With r2SCAN, we obtain for GaNi6Fe2 [C2/m] a Vzz(Fe) of -0.86 ×10²¹ V/m², a η of the EFG at Fe of 0.35, a Vzz(Ga) of 0.89 ×10²¹ V/m², a η of the EFG at Ga of 0.59, a magnitude of the Ga quadrupole coupling constant of 3.68 MHz and a highest nuclear quadrupole resonance frequency of gallium of 1.94 MHz. Calculations on monazite-type praseodymium orthovanadate with r2SCAN shifted to the HSE06 gap yield a n (E ∥ b, λ = 589 nm) of 2.06, a principal refractive index at 589 nm (axis nearly normal to the ab plane) of 2.07 and a principal refractive index at 589 nm (3° from a) of 2.20.